Computed values

Within DFT-LDA, TiMoSe3Te [P3m1] (remark: doubtful: it includes the strain energy of another functional's geometry) is found to have a formation energy of -0.7 eV per atom.

Within DFT-LDA, NiPt<sub>2</sub>Fe [P4/mmm] is found to have a formation energy of -0.1 eV per atom.